compound & symmetry & system & theory & remark & result \\
\hline
Nb6GePt & Pm-3, #200 & - & PET-OMat-S (machine-learned potential) & - & energy of formation -0.34 eV per atom \\
Ba3Sc4O9 & R-3, #148 & - & rigid-ion Morse (force field) & - & lowest optical phonon at the zone centre (negative if imaginary) 58.44 cm⁻¹ \\
ZnCdSe2 & Pmc21, #26 & - & GGA-PBEsol & without LO-TO splitting & top optical phonon 217 cm⁻¹ \\
Cs2KRbCa4Sb4 & I4mm, #107 & -0.5% uniaxial strain along [100] & r²SCANh & - & theoretical band gap 2.38 eV \\